First-principles data

According to PBEsol, adsorbed atomic Cl on the (111) surface of Ag (Fm-3m) (unreconstructed, with the A step (close-packed, with a square microfacet), on the vicinal (557) surface with terraces 14.1 Å wide, one Cl per 8.6 Å of step, with Cl in the terrace's middle, in an hcp hollow, bonded to 3 Ag of the terrace) (remark: not checked against measurements) has an E − E(most stable terrace site) of 0.04 eV.
At the RPBE on rescaled PBEsol geometries level, the O adatom on the (111) surface of Rh (Fm-3m) (unreconstructed vicinal (332), close-packed B-type steps (triangular microfacet), terrace width 12.3 Å, one O per 8.0 Å of step length, O at a step site bound to 2 step-edge Rh) (remark: not checked against measurements) shows an E − E(most stable terrace site) of -0.24 eV.
At the RPBE on rescaled PBEsol geometries level, the F adatom on the (111) surface of Cu (Fm-3m) (stepped (557) face without reconstruction, close-packed A ledges with square microfacets, 12.4 Å terrace width, one F adatom per 7.6 Å of ledge, sitting in an hcp hollow halfway across the terrace and binding 3 terrace Cu atoms) (remark: not checked against measurements) shows an E − E(most stable terrace site) of 0.04 eV.
At the RPBE on rescaled PBEsol geometries level, the F adatom on the (0001) surface of Ru (P63/mmc) (stepped (01-19), unreconstructed, step type: A (close-packed, square microfacet), step sequence: alternating A/B, avg. terrace width: 10.5 Å, F line density: 1 per 8.1 Å of step, F site: step, bonded neighbors: 2 Ru (step edge)) (remark: not checked against measurements) shows an E − E(most stable terrace site) of -0.56 eV.
According to r2SCAN+rVV10 on rescaled PBEsol geometries, the H adatom on the (111) surface of Pt (Fm-3m) (stepped (557) face without reconstruction, close-packed A ledges with square microfacets, 13.6 Å terrace width, one H adatom per 8.3 Å of ledge, sitting in an hcp hollow halfway across the terrace and binding 3 terrace Pt atoms) (remark: not checked against measurements; a single point with large forces left, so relaxing it would change the energy) has an E − E(most stable terrace site) of 0.12 eV.